{"formula": "Ca2AlF7", "sg": "Pnma", "case": "negative charge carriers (e⁻)", "xc": "r²SCAN + SOC", "Seebeck coefficient (1e+18 cm⁻³ doping, 300 K) [μV/K]": -430, "Seebeck coefficient (1e+19 cm⁻³ doping, 300 K) [μV/K]": -237, "Seebeck coefficient (1e+20 cm⁻³ doping, 300 K) [μV/K]": -82}